First-principles data

Formula & Case & Method & Remark & Result \\
\hline
clean monoclinic HfO$_{2}$(001) & ordered monolayer of the thiol C12H26S (R-SH → RS* + H*, R = dodecyl, H* on a surface anion), coverage 3.79 molecules nm⁻², 1 per surface cell & BEEF-vdW on rev-vdW-DF2 geometries & not checked against measurements & per-molecule reaction energy ΔE$_{r}$ (from the uncoated surface and gaseous reactant, ΔE$_{r}$ < 0 favorable) -1.68 eV \\
bare rutile TiO2(110) & ordered monolayer of the thiol C12H26S (R-SH → RS* + H*, R = dodecyl, H* on a surface anion), coverage 3.49 molecules nm⁻², 2 per surface cell & rev-vdW-DF2 & not checked against measurements; sensitive to the slab's thickness; protons moved, so the layer isn't quite the equation's product & per-molecule reaction energy ΔE$_{r}$ (from the uncoated surface and gaseous reactant, ΔE$_{r}$ < 0 favorable) -1.78 eV; grafting energy per unit area from the vapour onto the ungrafted surface (negative = favourable) -6.2 eV/nm² \\
adsorbate-free Cu$_{2}$O(111) & ordered monolayer of the phosphonic acid C6H6F9O3P (R-PO(OH)2 → RPO3H* + H*, R = 1H,1H,2H,2H-perfluorohexyl, H* on a surface anion), coverage 3.23 molecules nm⁻², 1 per surface cell & optB88-vdW on rev-vdW-DF2 geometries & not checked against measurements; a non-stoichiometric surface may be more stable; includes a rearrangement of the surface & per-molecule reaction energy ΔE$_{r}$ (from the uncoated surface and gaseous reactant, ΔE$_{r}$ < 0 favorable) -3.05 eV \\
clean monoclinic WO$_{3}$(001) & ordered monolayer of the phosphonic acid C4H11O3P (R-PO(OH)2 → RPO3H* + H*, R = butyl, H* on a surface anion), coverage 3.69 molecules nm⁻², 2 per surface cell & rev-vdW-DF2 & not checked against measurements; protons moved, so the layer isn't quite the equation's product & per-molecule reaction energy ΔE$_{r}$ (from the uncoated surface and gaseous reactant, ΔE$_{r}$ < 0 favorable) -2.18 eV; grafting energy per unit area from the vapour onto the ungrafted surface (negative = favourable) -8.1 eV/nm² \\
adsorbate-free TiN(100) & ordered monolayer of the amine C8H19N (R-NH2 → RNH2*, R = octyl), coverage 3.2 molecules nm⁻², 2 per surface cell & optB88-vdW on rev-vdW-DF2 geometries & not checked against measurements & per-molecule reaction energy ΔE$_{r}$ (from the uncoated surface and gaseous reactant, ΔE$_{r}$ < 0 favorable) -1.81 eV \\
bare Rh(111) & ordered monolayer of the phosphonic acid C12H27O3P (R-PO(OH)2 → RPO3H* + ½ H2, R = dodecyl), 4.02 molecules per nm², 1 per cell & BEEF-vdW on rev-vdW-DF2 geometries & not checked against measurements & per-molecule reaction energy ΔE$_{r}$ (from the uncoated surface and gaseous reactant, ΔE$_{r}$ < 0 favorable) -1.70 eV; work function of the surface without the monolayer 5.37 eV \\
pristine Cu(100) & ordered monolayer of the thiol C11H24S (R-SH → RS* + ½ H2, R = undecyl), coverage 3.94 molecules nm⁻², 1 per surface cell & optB88-vdW on rev-vdW-DF2 geometries & not checked against measurements; without the metal adatoms that real thiolates bind & per-molecule reaction energy ΔE$_{r}$ (from the uncoated surface and gaseous reactant, ΔE$_{r}$ < 0 favorable) -2.61 eV \\
(0001)-oriented α-Al$_{2}$O$_{3}$ with a hydroxylated surface (15.3 bridging OH sites/nm²) & ordered monolayer of the silanetriol C2H8O3Si (O-H* + R-Si(OH)3 → O-Si(OH)2R* + H2O, R = ethyl), coverage 5.11 molecules nm⁻², 1 per surface cell & BEEF-vdW on rev-vdW-DF2 geometries & not checked against measurements; the silanes aren't cross-linked & per-molecule reaction energy ΔE$_{r}$ (from the uncoated surface and gaseous reactant, ΔE$_{r}$ < 0 favorable) 0.51 eV \\
pristine Au(111) & ordered monolayer of the thiol C18H38S (R-SH → RS* + ½ H2, R = octadecyl), coverage 4.58 molecules nm⁻², 1 per surface cell & rev-vdW-DF2 & not checked against measurements; without the metal adatoms that real thiolates bind; without the herringbone reconstruction & per-molecule reaction energy ΔE$_{r}$ (from the uncoated surface and gaseous reactant, ΔE$_{r}$ < 0 favorable) -2.03 eV; grafting energy per unit area from the vapour onto the ungrafted surface (negative = favourable) -9.3 eV/nm² \\
pristine Ru(0001) & ordered monolayer of the thiol C8H18S (R-SH → RS* + ½ H2, R = octyl), coverage 5.29 molecules nm⁻², 1 per surface cell & optB88-vdW on rev-vdW-DF2 geometries & not checked against measurements & per-molecule reaction energy ΔE$_{r}$ (from the uncoated surface and gaseous reactant, ΔE$_{r}$ < 0 favorable) -2.83 eV \\
pristine Mo(110) & ordered monolayer of the thiol C12H23F3S (R-SH → RS* + ½ H2, R = 12,12,12-trifluorododecyl), coverage 4.09 molecules nm⁻², 2 per surface cell & rev-vdW-DF2 & not checked against measurements & per-molecule reaction energy ΔE$_{r}$ (from the uncoated surface and gaseous reactant, ΔE$_{r}$ < 0 favorable) -3.47 eV; grafting energy per unit area from the vapour onto the ungrafted surface (negative = favourable) -14.2 eV/nm²; work function of the surface without the monolayer 4.84 eV \\
clean monoclinic ZrO$_{2}$($\bar{1}$11) & ordered monolayer of the sulfonic acid C8H18O3S (R-SO3H → RSO3* + H*, R = octyl, H* on a surface anion), coverage 2.25 molecules nm⁻², 1 per surface cell & optB88-vdW on rev-vdW-DF2 geometries & not checked against measurements & per-molecule reaction energy ΔE$_{r}$ (from the uncoated surface and gaseous reactant, ΔE$_{r}$ < 0 favorable) -3.92 eV \\
pristine Ta(110) & ordered monolayer of the phosphonic acid C12H27O3P (R-PO(OH)2 → RPO3H* + ½ H2, R = dodecyl), coverage 4.35 molecules nm⁻², 1 per surface cell & optB88-vdW on rev-vdW-DF2 geometries & not checked against measurements & per-molecule reaction energy ΔE$_{r}$ (from the uncoated surface and gaseous reactant, ΔE$_{r}$ < 0 favorable) -4.53 eV \\
pristine W(110) & ordered monolayer of the phosphonic acid C11H25O3P (R-PO(OH)2 → RPO3H* + ½ H2, R = undecyl), coverage 3.54 molecules nm⁻², 1 per surface cell & r²SCAN+rVV10 on rev-vdW-DF2 geometries & not checked against measurements & per-molecule reaction energy ΔE$_{r}$ (from the uncoated surface and gaseous reactant, ΔE$_{r}$ < 0 favorable) -3.69 eV; work function of the surface without the monolayer 5.02 eV \\
hydroxylated (0001) surface of α-quartz SiO$_{2}$ (geminal silanols, 9.7 OH/nm²) & ordered monolayer of the aminosilane C14H16F17NSi (O-H* + R-SiMe2(NMe2) → O-SiMe2R* + HNMe2, R = 1H,1H,2H,2H-perfluorodecyl), coverage 2.44 molecules nm⁻², 2 per surface cell & BEEF-vdW on rev-vdW-DF2 geometries & not checked against measurements & per-molecule reaction energy ΔE$_{r}$ (from the uncoated surface and gaseous reactant, ΔE$_{r}$ < 0 favorable) -1.20 eV \\
bare Ag(111) & ordered monolayer of the phosphonic acid C4H11O3P (R-PO(OH)2 → RPO3H* + ½ H2, R = butyl), 4.63 molecules per nm², 1 per cell & optB88-vdW on rev-vdW-DF2 geometries & not checked against measurements & per-molecule reaction energy ΔE$_{r}$ (from the uncoated surface and gaseous reactant, ΔE$_{r}$ < 0 favorable) -1.58 eV \\
hydrogen-terminated germanium (100) 2×1 surface with one hydrogen atom on every dimer atom & ordered monolayer of the alkene C14H28 (Ge-H* + R-CH=CH2 → Ge-CH2CH2R*, R = dodecyl), coverage 3.13 molecules nm⁻², 1 per surface cell & rev-vdW-DF2 & not checked against measurements & per-molecule reaction energy ΔE$_{r}$ (from the uncoated surface and gaseous reactant, ΔE$_{r}$ < 0 favorable) -2.32 eV; grafting energy per unit area from the vapour onto the ungrafted surface (negative = favourable) -7.2 eV/nm² \\
hydrogen-terminated silicon (100) 2×1 surface with one hydrogen atom on every dimer atom & ordered monolayer of the alkene C12H7F17 (Si-H* + R-CH=CH2 → Si-CH2CH2R*, R = 1H,1H,2H,2H-perfluorodecyl), coverage 3.38 molecules nm⁻², 2 per surface cell & BEEF-vdW on rev-vdW-DF2 geometries & not checked against measurements & per-molecule reaction energy ΔE$_{r}$ (from the uncoated surface and gaseous reactant, ΔE$_{r}$ < 0 favorable) -2.15 eV \\
bare Co(0001) & ordered monolayer of the phosphonic acid C2H7O3P (R-PO(OH)2 → RPO3H* + ½ H2, R = ethyl), 4.76 molecules per nm², 1 per cell & r²SCAN+rVV10 on rev-vdW-DF2 geometries & not checked against measurements & per-molecule reaction energy ΔE$_{r}$ (from the uncoated surface and gaseous reactant, ΔE$_{r}$ < 0 favorable) -1.98 eV; work function of the surface without the monolayer 5.11 eV \\
bare wurtzite ZnO(10-10) & ordered monolayer of the phosphonic acid C12H27O3P (R-PO(OH)2 → RPO3H* + H*, R = dodecyl, H* on a surface anion), coverage 3.98 molecules nm⁻², 2 per surface cell & r²SCAN+rVV10 on rev-vdW-DF2 geometries & not checked against measurements; a proton has passed between the heads, so the equation gives their average form & per-molecule reaction energy ΔE$_{r}$ (from the uncoated surface and gaseous reactant, ΔE$_{r}$ < 0 favorable) -4.03 eV \\